Calculated properties

We ran DFT-r2SCAN on a neutral I-on-Na antisite (site 1 of 2) in RbNa4I5 in C2/m (30-atom cell, from the pure elements) and found that its defect formation enthalpy ΔHf is 3.25 eV.
We ran r²SCAN+rVV10 on Fe substituting for W (next to 3 Se and 3 Te) in TaW3Se6Te2 in P-6m2 (1 in 9) (remark: doubtful: the cells may be in different spin or electronic states, so their differences needn't come from the stated change) and found that its near-Fermi-level density of states (DOS, window half-width ≈ 0.4 eV) is 0.250 states/eV per atom, its spin polarization P close to the Fermi level is 33.22 % and its net μ_spin per cell is 4.033 μ_B.
When the neutral Ir vacancy (Vac_Ir) (site 4 of 4) in intermetallic V2Ir9Cu in P4/mmm, no. 123 (calculated in a cell of 48 atoms) is calculated with r²SCAN-L, the near-Fermi-level density of states (DOS, window half-width ≈ 0.4 eV) is 0.804 states/eV per atom.
We ran DFT-HSE06 on the (100) surface of LaOBr in P4/nmm (12.3 Å film) and found that its ionization potential (IP) is 6.42 eV.
When the (001) surface of calcium bismuth fluoride (Ca2BiF) in P4/nmm, no. 129 (d_slab = 8.8 Å) is calculated with DFT-PBEsol, the electron affinity χ is 2.55 eV.
We ran r²SCAN0 on Rb2K2Zn2SiGe in Amm2, no. 38 and found that its V/N is 32.8 A^3/atom.
When a sheet of CoCrS2Br2 in P21/m (2 layers) is calculated with r²SCAN+rVV10, the average nearest-neighbor distance ⟨dNN⟩ is 2.339 angstrom, the thickness d from the bottommost to the topmost atom is 13.72 angstrom and the average layer spacing d_avg is 7.989 angstrom.
When the intermetallic AgCu2(110) surface in I4/mmm, no. 139 (d_slab = 7.7 Å) is calculated with DFT-HSE06, the computed band gap Eg is 0.00 eV.